anatase (TiO₂), Fe_{Ti}, charge +1, spin 3/2, about D2d symmetry, nucleus: Ti with 6 O at 1.88 to 2.01 Å, 3.04 Å from the atom with the most spin, mean of 4 alike by r²SCAN on HSE06 geometries (remark: hardly checked against measurements for such a metal; a lower, rearranged state exists; in a test radical the isotropic part was over 25% off the all-electron value) -> A_iso(⁴⁷Ti) -1.37 MHz, A_dip(⁴⁷Ti) (A∥ = A_iso + 2A_dip) -0.26 MHz